{"formula": "Hf2MgN3", "sg": "Pnma", "xc": "r2SCAN", "unscreened Drude plasma frequency ħω_p [eV]": 5.03, "lowest bare plasma energy over all polarisations [eV]": 4.27, "lowest bulk plasmon energy [eV]": 2.38, "width of the transparent region above the plasmon frequency [eV]": 1.02, "negative of the ratio of the real to the imaginary part of the permittivity at 633 nm": 0.89, "fraction of incident sunlight absorbed by an opaque specimen [%]": 45}
{"formula": "Sr2NiTeO6", "sg": "I4/m", "xc": "r2SCAN+U shifted to the HSE06 gap", "optical absorption edge at 1 μm⁻¹ (direct transitions only) [eV]": 4.39, "calculated absorption threshold measured from the band-gap energy [eV]": 0.60, "optical absorption edge at 10 μm⁻¹ (direct transitions only) [eV]": 4.79, "linear absorption coefficient (direct transitions, 589 nm) [per μm]": 0.00, "ideal solar cell efficiency η (thickness L = 0.5 μm, direct absorption) [%]": 0.0}
{"formula": "Zn3CuNi6", "sg": "P21/m", "xc": "r2SCAN", "average Bader volume of Ni [Å³]": 11.4, "average Bader volume of Cu [Å³]": 11.0, "average Bader volume of Zn [Å³]": 10.9}
{"formula": "BiAlPd2Hf2", "sg": "I-42d", "xc": "r2SCAN", "E_f [eV per atom]": -0.63}
{"formula": "RhNbO4", "sg": "C2/m", "xc": "r2SCAN shifted to the HSE06 gap", "long-wavelength limit of the optical refractive index n∞": 2.49, "high-frequency dielectric constant": 6.20, "refractive index at 589 nm": 2.73, "long-wavelength refractive-index anisotropy": 0.353, "birefringence at 589 nm": 0.686, "optical absorption edge at 1 μm⁻¹ (direct transitions only) [eV]": 2.67}
{"formula": "Sn4Pt3", "sg": "R-3m", "xc": "r2SCAN", "CIELAB lightness L*": 78, "a*": 3, "b* value": -3, "C*ab": 4}
{"formula": "ordered K0.5Li0.5HgBr3", "sg": "R-3", "xc": "r2SCAN+rVV10", "NN Hg–Br separation [Å]": 2.56, "NN Li–Br separation [Å]": 2.70, "NN K–Br separation [Å]": 3.16}
{"formula": "ZrBiS2", "sg": "R-3m", "xc": "r2SCAN", "Bi 6s partial density of states at the Fermi level per eV per Bi atom": 0.024, "Bi 6p partial density of states at the Fermi level per eV per Bi atom": 0.59, "Zr 4d partial density of states at the Fermi level per eV per Zr atom": 0.96, "S 3p partial density of states at the Fermi level per eV per S atom": 0.11}
{"formula": "FrAlBr4", "sg": "Pnma", "xc": "r2SCAN+rVV10", "average Bader volume of Fr [Å³]": 44.6, "average Bader volume of Al [Å³]": 5.3, "average Bader volume of Br [Å³]": 43.3}
{"formula": "Pt4PdSb", "sg": "P-1", "xc": "r2SCAN", "occupation n_4d per Pd atom": 9.3, "occupied Pd 4d band center relative to the Fermi level [eV]": -2.76, "occupation n_5d per Pt atom": 9.1, "occupied Pt 5d band center relative to the Fermi level [eV]": -3.18, "occupation n_5s per Sb atom": 1.6, "occupied Sb 5s band center relative to the Fermi level [eV]": -10.53}
{"formula": "ZrO5S", "sg": "C2/c", "xc": "r2SCAN", "calculated band gap [eV]": 4.69}
{"formula": "Ga7Pt4Sr3", "sg": "C2/m", "xc": "r2SCAN", "CIELAB lightness L*": 84, "a*": -1, "b* value": 6, "C*ab": 6}
{"formula": "Al2AgBa2", "sg": "C2/c", "xc": "r2SCAN", "ωp [eV]": 2.08, "vF,rms [×10⁵ m/s]": 3.13, "electrical resistivity times electron MFP [×10⁻¹⁶ Ω m²]": 38.0, "ħω_p,min [eV]": 1.63, "maximum plasma frequency [eV]": 2.60, "product of resistivity and electron mean free path along the most favourable axis [×10⁻¹⁶ Ω m²]": 25.6}
{"formula": "BiAc2H3", "sg": "C2/m", "xc": "r2SCAN", "E_f [eV per atom]": -0.86}
{"formula": "Li2Fr2SiO4", "sg": "P-1", "xc": "r2SCAN", "E_f [eV per atom]": -2.32}
{"formula": "BiLa6Se3S2", "sg": "C2/m", "xc": "r2SCAN+rVV10", "S quadrupolar coupling constant CQ (absolute value) [MHz]": 1.14, "highest zero-field quadrupole resonance frequency of the S nuclei [MHz]": 0.571}